Relaxed structures from a DFT study of N on O's site near the interface of amorphous HfO2 on amorphous InGa3Zn2O8

They can include metastable forms and reference structures, such as a clean host or a free molecule. Learned potentials proposed many of the starting structures, and made any amorphous part.

A periodic cell (Ga60Hf80In20NO319Zn40, charge +5), relaxed in HSE06:
520
Lattice="11 11 0 -11 11 0 0 0 25.96" pbc="T T T"
O -4.764 8.438 0.026
Ga 0.804 4.824 0.182
Ga 0.85 15.866 0.221
O 0.628 1.338 0.379
O 0.624 12.34 0.405
O 4.428 5.824 0.579
Ga -9.21 9.351 0.578
Ga 1.799 9.359 0.559
O -6.717 10.985 0.673
O 4.292 11.004 0.653
O 4.473 16.751 0.719
O 3.455 8.474 0.828
O 0.562 19 0.791
O -0.726 5.837 0.905
O 0.456 8.109 0.852
O -7.57 8.459 0.927
Zn 4.753 12.913 1.013
O -0.773 16.835 0.969
In -1.256 2.437 1.098
Zn -6.183 12.867 1.07
In -1.248 13.412 1.136
O -3.252 9.935 1.31
O 7.643 9.992 1.272
O 1.826 5.504 1.628
O -3.832 5.85 1.696
Zn -3.679 11.798 1.741
Zn 7.262 11.879 1.7
O 1.805 16.499 1.705
Zn 7.042 7.934 1.788
Zn -3.935 7.96 1.785
In -1.191 9.767 1.844
In 9.718 9.84 1.849
O -3.876 16.775 1.765
O -10.026 10.353 1.936
O 1.057 10.367 1.956
Ga -6.518 9.744 2.099
Ga 4.499 9.783 2.085
Ga -9.602 12.283 2.135
O 6.221 13.635 2.13
Zn 5.695 15.592 2.098
Ga 1.405 12.28 2.162
O -7.848 13.022 2.188
O 3.149 13.019 2.195
O -4.69 13.473 2.239
Ga 0.532 6.768 2.254
Ga 0.494 17.768 2.287
O -2.009 18.812 2.296
O 0.586 3.029 2.371
In 3.501 6.749 2.368
O -1.995 7.747 2.355
O 0.588 14.008 2.414
O -2.096 3.74 2.529
Ga -2.117 5.628 2.539
O -1.644 11.832 2.512
O 9.304 11.873 2.47
Ga -2.11 16.585 2.527
In 3.438 17.758 2.482
O -2.091 14.701 2.575
Zn -5.026 15.38 2.648
Zn 2.618 3.838 2.692
Zn 2.609 14.827 2.73
O 5.207 8.073 2.829
O -5.798 8.047 2.87
O -5.247 10.968 2.995
O 5.762 11.063 2.983
O 1.775 7.84 3.089
O 1.69 18.855 3.154
O 4.229 4.925 3.344
O -7.705 10.16 3.446
O 4.211 15.901 3.375
O -0.398 5.796 3.522
O 3.356 10.155 3.476
Zn 7.561 13.89 3.611
O -0.424 16.782 3.558
Ga 1.541 9.625 3.728
Ga -9.528 9.656 3.727
Zn -6.962 11.972 3.704
Zn 4.053 12.004 3.714
Zn -3.221 13.677 3.761
Ga 0.157 4.068 3.874
Ga 0.146 15.056 3.898
O -0.692 9.598 3.976
O -0.743 20.644 3.978
O -9.85 11.747 4.063
O 1.185 11.732 4.097
O -2.803 6.025 4.311
O -2.823 17.077 4.267
O 1.898 4.287 4.542
In -1.95 7.931 4.504
Ga -4.268 10.61 4.474
Ga 6.73 10.649 4.469
In -0.884 11.724 4.534
In 10.07 11.796 4.509
In -1.983 18.972 4.48
O 7.06 8.879 4.648
O 1.875 15.254 4.592
Ga -5.558 7.852 4.712
Ga 5.406 7.875 4.703
O -3.902 8.855 4.695
O -4.484 14.69 4.84
O 3.486 6.915 4.883
O -2.98 11.956 4.946
O 3.446 17.878 4.886
O -0.751 2.958 5.02
O 8.018 11.944 4.952
O -0.805 13.947 5.029
O 6.616 14.551 5.096
Ga 3.446 5.077 5.151
Ga 3.446 16.036 5.176
O -7.308 12.935 5.269
O 3.696 12.956 5.282
Ga -3.785 16.22 5.524
Ga -3.784 5.178 5.561
O 1.61 9.272 5.58
O 1.594 20.305 5.583
O -5.116 6.41 5.712
O 5.904 6.458 5.723
O -5.126 11.208 5.982
O 5.872 11.215 5.993
In -9.094 12.218 6.004
In 1.93 12.229 6.022
Ga 2.773 8.024 6.144
Zn -5.92 13.927 6.091
Ga 2.74 19.022 6.113
Zn 5.085 13.887 6.172
O -6.439 8.676 6.327
O 4.577 8.681 6.364
O -1.304 18.897 6.444
O -1.276 7.89 6.463
O -0.204 0.317 6.55
O -0.198 11.295 6.57
Zn 0.025 9.292 6.702
Zn -0.012 20.312 6.674
Ga -0.538 3.372 6.792
O 4.091 4.53 6.82
Ga -3.575 12.06 6.783
Ga 7.448 12.076 6.771
Ga -0.546 14.389 6.794
O 4.081 15.508 6.843
Ga -6.274 10.354 7.107
Ga 4.755 10.361 7.133
O -3.07 16.174 7.237
O 1.076 2.626 7.294
O -0.457 5.124 7.264
O -3.061 5.181 7.284
O 1.051 13.615 7.298
O -0.479 16.129 7.308
Zn -5.354 7.216 7.403
Zn 5.657 7.225 7.431
O -7.979 10.992 7.388
O 3.041 10.986 7.394
O -4.67 13.362 7.497
O -1.899 2.309 7.57
Ga -1.86 6.582 7.608
O -1.905 13.321 7.569
O 6.325 13.299 7.583
Ga -1.89 17.605 7.609
O 2.068 7.413 7.724
O 2.041 18.44 7.712
O 8.298 10.738 7.807
O -2.696 10.752 7.793
Zn 0.948 5.868 8.219
O -3.623 7.63 8.246
Ga 9.911 11.621 8.194
Ga -1.092 11.653 8.191
O 7.388 7.617 8.286
Zn 0.92 16.906 8.253
O -5.229 10.413 8.604
In -3.294 14.608 8.646
In -3.294 3.584 8.657
O 0.444 9.783 8.667
O 5.773 10.377 8.652
O 0.392 20.825 8.664
Ga 4.234 4.654 8.76
Ga -3.549 9.402 8.846
Ga 4.237 15.653 8.765
O -6.449 6.63 8.887
O 4.56 6.62 8.924
Ga 7.446 9.397 8.889
Ga -8.803 10.317 8.896
Ga 2.226 10.316 8.905
Zn 1.802 2.597 8.999
Zn 1.815 13.624 8.986
Zn -5.525 12.527 9.14
O -0.776 6.867 9.194
Zn 5.48 12.504 9.204
O -7.201 13.866 9.172
O 3.796 13.865 9.173
O -0.827 17.906 9.206
Ga 2.856 18.383 9.443
Ga 2.852 7.368 9.466
O 2.367 5.437 9.575
O -7.53 9.169 9.582
O 3.467 9.152 9.616
O -4.951 15.606 9.628
O 6.046 15.615 9.6
O 2.367 16.466 9.574
Ga -0.25 8.656 9.988
O -8.997 11.758 9.986
O 1.991 11.764 9.971
O -1.087 12.007 10.021
O 9.902 11.982 10.025
O -3.804 13.032 10.02
Ga -0.287 19.7 10.007
O -2.024 9.268 10.083
O 7.186 13.046 10.082
In -4.665 6.646 10.167
In 6.322 6.636 10.237
O 8.935 9.301 10.16
O -2.103 4.151 10.45
O 6.421 8.821 10.548
O -4.552 8.864 10.493
O -2.147 15.175 10.453
O 1.349 7.81 10.637
O 1.331 18.851 10.593
O 1.046 3.112 10.699
Ga -1.414 5.86 10.658
Ga -6.132 9.896 10.665
Ga 4.86 9.874 10.71
O 1.115 14.131 10.706
Ga -1.453 16.899 10.678
O -6.085 11.722 10.808
O 4.849 11.698 10.84
Ga 8.318 11.939 11.002
Ga -2.689 11.96 10.993
Zn 0.507 11.431 11.097
Zn -10.508 11.478 11.113
O -2.837 6.828 11.166
In -7.635 12.973 11.211
In 3.323 13.002 11.212
Ga 1.792 4.723 11.297
Ga 1.839 15.784 11.323
O -2.86 17.852 11.259
Zn -3.868 14.491 11.486
Zn 7.181 14.516 11.483
Ga -3.007 8.741 11.639
O 0.009 16.34 11.629
O 3.475 4.017 11.716
O 0.031 5.373 11.69
Ga 7.953 8.803 11.734
O 3.521 15.03 11.693
O -5.925 6.705 11.832
O 5.096 6.65 11.939
O 0.086 9.604 11.853
In -0.749 14.174 11.897
O 0.092 20.632 11.86
In -0.763 3.179 12.014
O -3.003 10.631 12.23
O 7.767 10.691 12.231
O -6.47 9.422 12.395
O 4.499 9.353 12.436
Ga 1.118 8.073 12.518
O -2.816 13.106 12.504
O 8.303 13.14 12.492
Ga 4.697 16.101 12.509
Ga 1.112 19.067 12.478
Ga 4.631 5.061 12.59
O -0.146 12.308 12.73
O -0.072 1.328 12.783
O 2.119 17.362 12.833
O -8.209 11.961 12.921
O 2.713 11.965 12.913
O 6.23 15.184 12.938
O 2.155 6.415 12.95
O -4.869 15.067 12.979
Zn 5.672 8.041 13.228
Zn -5.323 8.073 13.159
Zn -0.987 10.501 13.199
O 1.268 3.724 13.309
O -3.419 8.242 13.344
O 1.267 14.707 13.278
O -0.397 7.406 13.448
Zn 10.332 10.462 13.43
O -0.44 18.383 13.351
O 7.577 8.271 13.462
Zn -7.622 10.21 13.605
Zn 3.455 10.303 13.61
O -1.269 15.204 13.7
O -1.299 4.269 13.793
Hf 0.305 16.529 13.791
Hf 0.307 5.521 13.865
Hf 7.438 11.918 14.034
Hf 1.395 12.919 14.048
Hf 1.499 1.921 14.079
O 2.064 8.693 14.129
Hf -3.641 11.821 14.079
O 2.038 19.646 14.075
O 4.316 16.29 14.37
O 4.35 5.253 14.488
Zn -2.094 7.471 14.492
Zn -2.123 18.275 14.465
O 8.907 10.74 14.736
O 5.681 13.096 14.66
Hf 3.155 17.963 14.703
Hf 3.166 6.935 14.755
O -2.136 10.671 14.753
O -5.338 13.028 14.769
O -6.094 7.958 14.959
O -10.423 10.945 14.998
Hf -5.162 15.003 15.007
Hf 5.804 15.099 14.983
O 4.955 7.93 15.096
O 0.512 10.991 15.068
O 6.106 10.701 15.187
O -4.925 10.61 15.257
O -2.643 13.102 15.331
O 8.435 13.2 15.324
O -3.477 16.012 15.333
O 1.683 16.648 15.349
O 1.713 5.636 15.426
O -7.745 10.525 15.531
O 3.329 10.608 15.538
O -8.055 13.356 15.529
O 2.842 13.399 15.482
O -3.619 5.116 15.6
O -0.845 5.944 15.65
O 0.061 13.404 15.595
O -0.89 16.889 15.562
O 0.27 2.369 15.687
Hf -1.582 14.889 15.678
Hf -1.817 4.108 15.801
Hf 1.476 9.53 15.983
O -3.023 7.901 16.146
Hf -1.142 11.822 16.094
Hf -6.443 11.903 16.108
Hf 9.941 11.912 16.076
Hf 4.516 12.136 16.055
Hf -9.523 9.539 16.172
O -3.192 18.646 16.228
Hf 6.22 9.081 16.283
Hf -4.837 8.832 16.397
O 2.62 7.757 16.615
O 2.617 18.701 16.601
O -0.067 19.087 16.608
O 0.008 8.158 16.729
O 5.401 14.93 16.97
Hf 0.72 17.246 17.036
Hf 1.794 3.029 17.128
Hf 0.673 6.227 17.069
Hf 1.818 14.101 17.123
O 0.041 15.18 17.093
O -0.036 4.128 17.174
O -5.221 15.209 17.183
Hf -3.643 16.759 17.244
O 10.349 10.391 17.355
O -5.536 7.202 17.536
O -0.925 10.407 17.526
O -5.039 12.196 17.585
O 5.826 12.179 17.585
O -2.39 15.333 17.557
O -2.581 4.23 17.705
O 5.548 6.967 17.676
O 7.605 9.834 17.714
Hf -1.796 19.563 17.681
Hf -4.166 5.617 17.782
Hf -1.881 8.486 17.76
O 2.147 10.194 17.814
O -1.53 1.719 17.904
O 5.057 9.579 17.892
O -6.064 9.749 17.898
O -3.522 9.671 17.904
O -8.809 10.096 17.911
O -1.513 12.891 17.862
O -7.437 12.985 17.894
O 3.437 12.987 17.887
O 2.219 15.886 18.027
O 2.204 4.886 18.1
O 1.102 1.723 18.432
Hf -7.355 8.134 18.421
Hf 3.306 8.668 18.358
O 0.975 12.906 18.523
O -2.636 17.912 18.622
O -2.794 6.834 18.684
Hf -5.665 13.789 18.714
N 4.938 6.874 18.766
Hf 5.233 13.874 18.785
Hf -1.045 3.52 18.905
O -0.279 5.828 18.92
Hf -0.898 14.678 18.9
O -0.237 16.838 18.892
O 1.632 18.591 18.996
O 1.847 7.497 19.224
Hf -4.607 10.883 19.196
Hf 6.408 11.01 19.221
Hf 10.088 11.243 19.234
Hf -0.996 11.493 19.244
Hf -8.297 11.539 19.294
Hf 2.575 11.699 19.381
O 6.055 15.76 19.393
O -0.836 19.824 19.435
O 5.321 5.988 19.495
O -0.875 8.398 19.563
O -4.032 13.213 19.739
O 3.803 17.52 19.683
O 6.874 13.093 19.762
Hf 1.526 5.51 19.939
Hf 1.755 16.698 19.913
O -6.327 11.987 19.972
O 4.57 11.988 19.952
O -7.755 9.47 20.11
O 3.168 9.665 20.119
O -2.667 10.827 20.119
O 0.709 10.818 20.105
O 8.303 10.806 20.093
O -2.25 15.563 20.132
O 0.609 3.802 20.307
O -2.165 4.466 20.284
O -10.148 10.923 20.276
O -1.088 1.926 20.398
O 4.173 14.478 20.441
O -6.388 14.634 20.442
O 0.65 14.98 20.352
Hf -1.541 17.462 20.446
Hf -1.621 6.471 20.464
O -1.21 13.156 20.492
Hf 1.003 19.85 20.544
Hf 0.84 8.821 20.622
O -4.877 9.752 20.909
O 6.106 9.794 20.915
O -8.525 12.798 21.029
O 2.266 12.717 21.145
Hf 4.681 16.369 21.194
O 0.371 17.897 21.226
O 0.32 6.746 21.333
O -2.948 7.708 21.346
Hf -3.294 14.21 21.328
Hf 7.484 14.295 21.288
O -2.912 18.699 21.273
Hf 0.57 2.11 21.501
O 2.708 5.742 21.53
Hf 0.461 13.393 21.629
Hf 4.691 5.268 21.681
O 2.597 16.629 21.741
Hf -2.93 9.645 21.829
Hf 8.105 9.646 21.795
Hf -6.642 9.05 21.896
Hf 4.342 9.141 21.883
O -4.299 15.922 21.883
O -0.736 20.526 21.904
O -4.427 4.953 21.965
O -5.74 7.206 22.023
O 5.237 7.239 21.996
O -0.71 9.484 21.961
Hf -6.72 12.963 22.006
Hf 4.149 13.09 22.044
O 2.26 8.466 22.119
O 2.269 19.463 22.17
O -1.842 16.676 22.409
O -1.948 5.705 22.509
O -6.735 10.987 22.526
O 4.176 11.04 22.523
O -4.716 13.171 22.509
O 6.15 13.184 22.504
O -2.359 2.776 22.857
O 4.186 15.029 22.912
Hf -3.695 17.685 22.937
Hf -3.807 6.707 22.988
O -2.242 13.831 23.005
O -6.832 14.895 23.02
O 0.466 3.377 23.063
Hf 1.59 6.801 23.069
Hf 1.596 17.779 23.103
O 0.471 0.87 23.212
O 0.47 14.559 23.191
O 0.39 11.989 23.256
O 7.232 8.678 23.465
O -3.888 8.763 23.454
O 8.661 10.737 23.492
O -2.325 10.755 23.485
Hf -1.322 4.286 23.772
Hf -0.323 10.178 23.791
Hf -0.359 21.13 23.757
O 0.244 19.189 23.947
O 0.378 8.217 23.984
O -6.749 8.941 24.018
O 4.263 8.993 23.976
O -7.842 12.679 24.009
O 3.134 12.758 24.035
Hf -1.39 15.449 23.979
O 3.148 6.325 24.232
O 5.801 5.938 24.355
Hf 7.066 13.231 24.41
O 3.074 17.392 24.398
O 0.287 5.772 24.457
O -5.227 5.991 24.478
Hf -3.882 13.188 24.465
Hf -7.079 10.862 24.602
Hf 3.893 10.914 24.577
O 0.292 16.816 24.558
Hf 1.27 2.15 24.658
O -4.917 11.318 24.709
O 6.061 11.317 24.66
Hf 1.242 13.221 24.713
O -2.497 17.447 24.694
O -2.604 6.78 24.767
Hf 4.117 15.516 24.822
O -2.985 3.993 24.939
Hf 4.109 4.471 24.974
O -9.086 10.282 24.976
O 1.893 10.318 24.959
Hf 7.472 9.96 25.143
O -3.02 14.923 25.104
Hf -3.498 9.945 25.156
Hf 4.64 7.477 25.261
Hf -0.816 7.343 25.381
Hf -6.394 7.477 25.383
O 5.398 14.021 25.397
Hf -0.845 18.371 25.446
O -0.358 3.47 25.481
O 2.286 3.805 25.485
O -1.381 9.425 25.48
O -5.59 13.992 25.459
O 2.31 14.847 25.501
O -1.423 20.408 25.525
O -0.351 14.51 25.57
Zn -3.758 5.517 25.793
O 6.321 8.315 25.917
O -2.758 12.274 25.896
O 8.192 12.347 25.869
Zn -3.903 16.452 25.854
